Computed values

| compound | system | theory | remark | result |
|---|---|---|---|---|
| O vacancy whose neighbors include 2 N in place of 2 O, near the interface of a-HfO2 on a-InGaZn4O7 | distance from interface 1 into the amorphous InGaZn4O7: 0.6 Å | HSE06 | one site in one model | total spin magnetisation in charge state +4 2 Bohr magnetons; highest Hirshfeld atomic spin density, on N, q = +4 0.76 Bohr magnetons |
| As vacancy close to the interface between Al2O3 and the cation-terminated (001) surface of In0.5Ga0.5As | 4.8 Å in from the Al2O3-covered, cation-terminated bottom (001) surface of In0.5Ga0.5As, interface 2, site coordinated to 2 Ga and 2 In | HSE06 | one site in one model | total spin magnetisation in charge state +1 0.00 Bohr magnetons; shortest In-In distance across the vacancy in charge state +1 3.08 Å |
| Si vacancy near the interface of SiO2 on Si(001) under 1.5% biaxial compression | 7.7 Å on the Si side of interface 1, site bonded to 4 Si atoms | HSE06 | one site in one model | total spin magnetisation in charge state -2 0.00 Bohr magnetons; shortest Si-Si distance across the vacancy in charge state -2 2.56 Å |
| V_O + 2 F near the a-Al2O3/a-InGaZnO4 interface | distance from interface 2 into the amorphous Al2O3: 1.4 Å | HSE06 | one site in one model | total spin magnetisation in charge state 0 0.00 Bohr magnetons |
| Bi_Se defect in a free-standing 2H-MoSe2 monolayer | - | HSE06 | such sites, shapes and spins missed their lab check | overall spin moment when the charge is +1 2 Bohr magnetons; distance from Bi to the nearest Mo atom, charge state q = +1 2.90 Å; Bader partial charge on the Bi atom, cell charge +1 0.40 e; overall spin moment when the charge is 0 1 Bohr magnetons; distance from Bi to the nearest Mo atom, charge state q = 0 2.84 Å; Bader partial charge on the Bi atom, cell charge 0 0.27 e |
| H_i near the interface of Al0.25Ga0.75N grown pseudomorphically on GaN(0001) | 5.0 Å into the Al0.25Ga0.75N from interface 1, the Ga face, (0001), of GaN against Al0.25Ga0.75N, bonded to 1 N at charge +1, bonded to 1 Al + 2 Ga at charge -1 | HSE06 | one site in one model | total spin magnetisation in charge state -1 0.00 Bohr magnetons; shortest bond length of the H atom, to Al, charge state -1 1.766 Å; intrinsic atomic orbital charge, H atom, q = -1 -0.27 e |
| O vacancy in the vicinity of the a-InGa3Zn2O8/a-Al2O3 interface | site in the amorphous Al2O3 film, 1.9 Å off interface 1, bonds to 2 aluminum and 1 gallium | HSE06 | one site in one model | total spin magnetisation in charge state +2 0.00 Bohr magnetons; shortest Al-Al distance across the vacancy in charge state +2 3.20 Å |
| substitutional Sn on an In site with added H near the amorphous Al2O3/amorphous In3GaZn2O8 interface | distance from interface 1 into the amorphous Al2O3: 0.0 Å | HSE06 | one site in one model | total spin magnetisation in charge state +1 1 Bohr magnetons; highest Hirshfeld atomic spin density, on Sn, q = +1 0.41 Bohr magnetons |
| Se_Pd substitutional impurity in unsupported 2D penta-PdSe2 | - | HSE06 | such sites, shapes and spins missed their lab check | overall spin moment when the charge is +1 1 Bohr magnetons; overall spin moment when the charge is 0 0.0 Bohr magnetons; overall spin moment when the charge is -1 1 Bohr magnetons |
| substitutional Cd on the Sn site in freestanding 1T-SnS2 monolayer | - | HSE06 | such sites, shapes and spins missed their lab check | overall spin moment when the charge is -2 0.0 Bohr magnetons; distance from Cd to the nearest S atom, charge state q = -2 2.70 Å; Bader partial charge on the Cd atom, cell charge -2 1.00 e |
| Si vacancy with added 2 H near the interface of HfO2/SiO2 on Si0.75Ge0.25(001) strained to Si | 3.1 Å below interface 1 on the Si0.75Ge0.25 side, top SiO2/Si0.75Ge0.25(001) interface | HSE06 | one site in one model | total spin magnetisation in charge state -1 1 Bohr magnetons; highest Hirshfeld atomic spin density, on Si, q = -1 0.28 Bohr magnetons |
| Bi_W defect in a free-standing 2H-WS2 monolayer | - | HSE06 | such sites, shapes and spins missed their lab check | overall spin moment when the charge is +1 2 Bohr magnetons; distance from Bi to the nearest S atom, charge state q = +1 2.65 Å; Bader partial charge on the Bi atom, cell charge +1 1.32 e; overall spin moment when the charge is 0 1 Bohr magnetons; distance from Bi to the nearest S atom, charge state q = 0 2.62 Å; Bader partial charge on the Bi atom, cell charge 0 1.31 e |